Calculated properties

Mg5Au6Zn (space group Immm) | DFT (r2SCAN) | reflectance (450 nm): 87 % | reflectance (550 nm): 87 % | reflectance (633 nm): 85 % | reflectance (650 nm): 85 %
Ga$_{3}$Ni$_{2}$Mg (space group Cmcm) | DFT (r2SCAN) | formation energy: -0.31 eV per atom
KDy(C$_{2}$O$_{4}$)(SO$_{4}$)·H$_{2}$O (space group P2$_{1}$/c) | r²SCAN+rVV10 | electrons per atom (filled shells, C 2p): 1.8 | band centre from the valence band top (filled shells, C 2p): -6.52 eV | electrons per atom (filled shells, S 3p): 1.2 | band centre from the valence band top (filled shells, S 3p): -5.88 eV | electrons per atom (filled shells, O 2p): 4.8 | band centre from the valence band top (filled shells, O 2p): -3.08 eV
Ir$_{3}$Mg$_{13}$ (space group R-3c) | DFT (r2SCAN) | absorption of a small sphere in water (400 to 700 nm): 19 μm²/μm³ | absorption of a small sphere in water (700 to 1350 nm): 6.8 μm²/μm³